| formula | case | functional | remark | ΔE_r for forming the adsorbed products from the non-interacting reactants [eV] |
|---|---|---|---|---|
| amorphous HfO2 film surface with an areal OH density of 6.7/nm² | reaction MoCl5 → MoCl4* + Cl* at a full inhibitor layer of aniline (bound by aniline + OH* → C6H6N* + H2O; 4.2 per nm²), less one molecule per cell,, supercell area of 1.19 nm² | rev-vdW-DF2//r²SCAN+rVV10 | not checked against measurements; in the adsorbed product the ligand only bridges to the surface; one patch of a glass that a learned potential made | -0.87 |